Computed values

Formula & Case & Functional & Remark & I(adsorbate)-Ge(surface) bond distance [angstrom] & Vertical distance above the highest heavy atom of the adsorbate-free surface [angstrom] \\
\hline
Ge(100)-p(2×2) (clean, buckled dimers) & I atom (bonded to Ge of the surface) of reacted HI (split into I (on Ge) and H (on Ge)), surface concentration Γ = 0.78 nm⁻² & r²SCAN+rVV10 & other products may be lower & 2.56 & 1.9 \\